Computed values

[optB86b-vdW] PtPdSe4 (C2/m), two-dimensional (2D) nanosheet, 1-layer: calculated Eg = 0.7 eV
[PBEsol+DMFT] FePd3Ag (C2/m): calculated Eg = 0.0 eV